We ran r2SCAN+D3(BJ) on In₇GaTe₄Se₄ [Pm] and found that its E_form is -0.5 eV per atom.
When NaBaVO₄ (sodium barium orthovanadate) [P3m1] is calculated with PBE+U, the largest local spin magnetic moment μ_spin is 0.000 Bohr magnetons.
We ran DFT-PBE on HfNbO₄ [I4₁/a] (remark: doubtful: it includes the strain energy of another functional's geometry) and found that its E_form is -2.8 eV per atom.
When a sheet of SrBiTe₂F is calculated with DFT (LDA), the calculated minimum vertical band gap is 0.830 eV.